When a sheet of TaMoSe4 [Pmma] (2 layers) is calculated with rVV10, the near-Fermi-level density of states (DOS, window half-width ≈ 0.2 eV) is 0.619 states/eV per atom.
When the (001) surface of MnGaSn [I4/mmm] (12.2 Å film) is calculated with HSE06, the computed bandgap energy is 0.00 eV.
When a sheet of CaSb2F12 [P-1] (1 layer) is calculated with rVV10, the ionization potential is 10.82 eV.
We ran r2SCAN on neutral V_{N} (next to 3 Ta and 3 W) in WTa2N3 [No. 187] (periodic cell with 24 atoms) and found that its average displacement of first-nearest-neighbor atoms away from the defect site is -0.017 Å and its maximum host-atom displacement Δr_max is 0.053 Å.
When a Ga3Co(100) slab [No. 136] (t_film = 15.5 Å) is calculated with PBEsol, the near-Fermi-level density of states (DOS, window half-width ≈ 0.2 eV) is 0.487 states/eV per atom.
We ran r2SCAN+SOC on Al3CuY2 [No. 8] and found that its V/N is 20.3 Å3/atom.
We ran r2SCAN+SOC on an AlInSr3Si2(010) slab [No. 44] (t_film = 11.9 Å) (remark: doubtful: it includes the strain energy of another functional's geometry) and found that its surface energy is 0.88 J m-2.
We ran r2SCAN+SOC on Pt9ZnIn2 [P4/mmm] and found that its near-Fermi-level density of states (DOS, window half-width ≈ 0.4 eV) is 0.705 states/eV per atom.